Simulation summary

Q: What does HSE06 give for Ge_N in AlN (in its lowest form at each charge) (remark: not checked against measurements)?
A: The change in formation energy at a hydrostatic volume change of -1.5% (charge -1, Fermi level at the valence band top) is 400 meV, the change in formation energy at a hydrostatic volume change of +1.5% (charge -1, Fermi level at the valence band top) is -395 meV, the change in formation energy at -2% biaxial strain in the (001) plane (charge -1, Fermi level at the valence band top) is 983 meV, the change in formation energy at +2% biaxial strain in the (001) plane (charge -1, Fermi level at the valence band top) is -1016 meV, the change in formation energy at -1% strain under uniaxial stress along [100] in the most favourable orientation (charge -1, Fermi level at the valence band top) is 178 meV and the change in formation energy at +1% strain under uniaxial stress along [100] in the most favourable orientation (charge -1, Fermi level at the valence band top) is -186 meV.

Q: What does HSE06 give for Co_Si in 3C-SiC (in its lowest form at each charge) (remark: the spin is unsure; not checked against measurements)?
A: The change in formation energy at a hydrostatic volume change of -1.5% (charge -1, Fermi level at the valence band top) is 82 meV, the change in formation energy at a hydrostatic volume change of +1.5% (charge -1, Fermi level at the valence band top) is -82 meV, the change in formation energy at -2% biaxial strain in the (001) plane in the most favourable orientation (charge -1, Fermi level at the valence band top) is -10 meV, the change in formation energy at +2% biaxial strain in the (001) plane in the most favourable orientation (charge -1, Fermi level at the valence band top) is -348 meV, the change in formation energy at -1% strain under uniaxial stress along [110] in the most favourable orientation (charge -1, Fermi level at the valence band top) is -48 meV and the change in formation energy at +1% strain under uniaxial stress along [110] in the most favourable orientation (charge -1, Fermi level at the valence band top) is -89 meV.

Task: estimate the HSE06 result for interstitial Au in diamond cubic Si (Fd-3m) (in its lowest form at each charge).
Answer: change in formation energy at a hydrostatic volume change of -1.5% (charge +1, Fermi level at the valence band top) 172 meV, change in formation energy at a hydrostatic volume change of +1.5% (charge +1, Fermi level at the valence band top) -165 meV, change in formation energy at -2% biaxial strain in the (001) plane in the most favourable orientation (charge +1, Fermi level at the valence band top) 388 meV, change in formation energy at +2% biaxial strain in the (001) plane in the most favourable orientation (charge +1, Fermi level at the valence band top) -104 meV, change in formation energy at -1% strain under uniaxial stress along [110] in the most favourable orientation (charge +1, Fermi level at the valence band top) 126 meV and change in formation energy at +1% strain under uniaxial stress along [110] in the most favourable orientation (charge +1, Fermi level at the valence band top) -38 meV

Task: estimate the HSE06 result for Bi on Al's site in alpha-Al2O3 (R-3c) (in its lowest form at each charge) (remark: not checked against measurements).
Answer: change in formation energy at a hydrostatic volume change of -1.5% (charge 0) 409 meV, change in formation energy at a hydrostatic volume change of +1.5% (charge 0) -400 meV, change in formation energy at -2% biaxial strain in the (001) plane (charge 0) 1132 meV, change in formation energy at +2% biaxial strain in the (001) plane (charge 0) -1059 meV, change in formation energy at -1% strain under uniaxial stress along [100] (charge 0) 192 meV and change in formation energy at +1% strain under uniaxial stress along [100] (charge 0) -192 meV

Q: What does HSE06 give for N_O in monoclinic HfO₂ (in its lowest form at each charge) (remark: the supercell may bias an open shell's anisotropy; not checked against measurements)?
A: The change in formation energy at a hydrostatic volume change of -1.5% (charge +2, Fermi level at the valence band top) is 58 meV, the change in formation energy at a hydrostatic volume change of +1.5% (charge +2, Fermi level at the valence band top) is -72 meV, the change in formation energy at -2% biaxial strain in the (001) plane (charge +2, Fermi level at the valence band top) is -40 meV, the change in formation energy at +2% biaxial strain in the (001) plane (charge +2, Fermi level at the valence band top) is -102 meV, the change in formation energy at -1% strain under uniaxial stress along [100] (charge +2, Fermi level at the valence band top) is -16 meV and the change in formation energy at +1% strain under uniaxial stress along [100] (charge +2, Fermi level at the valence band top) is 12 meV.

Q: What does HSE06 give for W_C in C (No. 227) (in its lowest form at each charge)?
A: The change in formation energy at a hydrostatic volume change of -1.5% (charge +1, Fermi level at the valence band top) is 663 meV, the change in formation energy at a hydrostatic volume change of +1.5% (charge +1, Fermi level at the valence band top) is -646 meV, the change in formation energy at -2% biaxial strain in the (001) plane in the most favourable orientation (charge +1, Fermi level at the valence band top) is 1454 meV, the change in formation energy at +2% biaxial strain in the (001) plane in the most favourable orientation (charge +1, Fermi level at the valence band top) is -1392 meV, the change in formation energy at -1% strain under uniaxial stress along [110] in the most favourable orientation (charge +1, Fermi level at the valence band top) is 338 meV and the change in formation energy at +1% strain under uniaxial stress along [110] in the most favourable orientation (charge +1, Fermi level at the valence band top) is -347 meV.

Q: What does HSE06 give for Nᵢ in β-Si₃N₄ (in its lowest form at each charge) (remark: the supercell may bias an open shell's anisotropy; not checked against measurements)?
A: The change in formation energy at a hydrostatic volume change of -1.5% (charge 0) is 279 meV, the change in formation energy at a hydrostatic volume change of +1.5% (charge 0) is -275 meV, the change in formation energy at -2% biaxial strain in the (001) plane (charge 0) is 827 meV, the change in formation energy at +2% biaxial strain in the (001) plane (charge 0) is -847 meV, the change in formation energy at -1% strain under uniaxial stress along [100] in the most favourable orientation (charge 0) is 16 meV and the change in formation energy at +1% strain under uniaxial stress along [100] in the most favourable orientation (charge 0) is -202 meV.